compound & space group & case & method & remark & average volume per atom [Å^3/atom] \\
\hline
ScNbMn2 & P4/mmm & - & PBEsol & - & 15 \\
tetragonal BaCaMg & I4mm & (110) in-plane biaxial strain of +2% & LDA & - & 39 \\
monoclinic titanium orthosilicate & P2/c & - & r2SCAN & - & 9 \\
hexagonal Pt2AsTe & P-6m2 & - & PBEsol & - & 20 \\
rhombohedral TiNiSi4 & R-3m & -0.75% axial strain in the [11-20] direction & PET-OMat-S (machine-learned potential) & - & 15 \\
LaSc2Al3N6 & P3m1 & - & LDA & - & 10 \\
tetragonal KZnHgGaSe4 & I-4 & - & MACE-MPA-0 (machine-learned potential) & - & 30 \\
cubic HfIn3N4 & Pm-3m & (110) in-plane biaxial strain of +1.6% & SCAN+rVV10 & - & 13 \\
orthorhombic SrCaAu2Zn & Imm2 & +1% axial strain in the [001] direction & HSE06 & - & 25 \\
TiWGe4 & F222 & - & LDA & - & 15 \\
rhombohedral Ca2SbI & R-3m & - & HSE06 & - & 35 \\
tetragonal Ta3TiMo2 & P4/mmm & - & optB88-vdW & - & 17 \\
rhombohedral Zr2CO & R-3m & +1% axial strain in the [0001] direction & PBEsol & - & 12 \\
CdI2-type hafnium disulfide & - & external pressure of 8 GPa & optB88-vdW & - & 19 \\
cubic In4AsBi3 & P-43m & - & HSE06 & - & 36 \\
tetragonal Ba4CaSc3Sb4 & I-42m & - & PET-OMat-S (machine-learned potential) & - & 35 \\
monoclinic TiPtS2Se2 & Cm & - & rev-vdW-DF2 & - & 20 \\
W3Rh5 & Amm2 & at 4.5 GPa & PBEsol & - & 14 \\
monoclinic Ta5Cr & C2/m & -1% axial strain in the [001] direction & r2SCAN+rVV10 & - & 17 \\
IO2F & Cc & - & PET-OMat-S+D3(BJ) (machine-learned potential) & - & 16 \\
triclinic Na3InI3Cl3 & P1 & - & PET-OMAD-S (machine-learned potential) & - & 31 \\
RhAl5 & I4/mcm & - & SG4 & - & 16 \\
rhombohedral Mg4ZnS3Se2 & R3m & (0001) in-plane biaxial strain of -0.5% & r2SCAN & - & 23 \\
trigonal ZrAg5O3 & P31m & - & PBEsol & - & 15 \\
trigonal Sn2HfS2Se4 & P3m1 & - & vdW-DF3-opt2 & - & 25 \\
monoclinic FrK2I2Br & Cm & - & PET-MAD-S 1.6 (machine-learned potential) & - & 47 \\
orthorhombic Ti2RuSi2 & Immm & - & PBEsol & - & 14 \\
cubic VFe3 & Pm-3m & +0.5% axial strain in the [111] direction & r2SCAN-L & doubtful & 12 \\
orthorhombic TaMo2Cu6Al3 & Cmmm & - & MACE-MPA-0 (machine-learned potential) & - & 13 \\
orthorhombic Ga3AlAs2Sb2 & Pmm2 & - & r2SCAN & - & 26 \\
rhombohedral TiZr4 & R-3m & - & PBEsol & - & 21 \\
NaAg3Br3I & P4/mmm & - & r2SCAN & - & 26 \\